{"formula": "FeLiO3", "sg": "R-3, rhombohedral", "xc": "MACE-MPA-0+D3(BJ) (machine-learned potential)", "softest optical mode frequency at q = 0 (negative if unstable) [cm⁻¹]": 175.4}